Computed values

Crystal  Symmetry  System  Theory  Remark  Result
Ge4P5N3  R3, no. 146  -  LDA  -  calculated E_gap 0.00 eV
CuAu3I4  P-43m  -  GGA-PBEsol  -  K_0 47 GPa
Hf3RuZn2  P4/mmm, no. 123  -  HSE  doubtful: it includes the strain energy of another functional's geometry  formation enthalpy -0.44 eV/atom
Cs3La3S3Te2Se  Cm, no. 8  -  GGA-PBEsol  -  lowest zone-centre optic mode frequency (negative when imaginary) 42.68 cm-1; average electronic part of the relative permittivity 5.638; mean long-wavelength refractive index 2.374
Sc2MnNi2Sn  P-3m1, no. 164  -  r2SCAN+rVV10  -  volume per atom 16.2 Å³/atom
AlNb4  C2/m  -  r²SCAN  without LO-TO splitting  ω_max(Γ) 280 cm-1
CaYSeS  R3m, no. 160  +1.2% shear deformation between [0001] and [1-100]  r²SCAN  -  average nearest-neighbor distance 2.809 Å; shortest center-to-vertex distance in the Se coordination polyhedron 2.874 Å; maximum first-shell Se–neighbour separation r_max 2.936 Å
InBrI2  Cm, no. 8  -  HSE06+D3  -  calculated direct band gap 2.802 eV